First-principles data

In2AlAs3 (P3m1) was studied in PBE+D3(BJ), where its atomic volume equals 26.6 Å3/atom.
Within PBE+D3(BJ), LiHgB2C2 (P-3m1, #164) (at 4 gigapascals) is found to have a volume change of -4.226 %.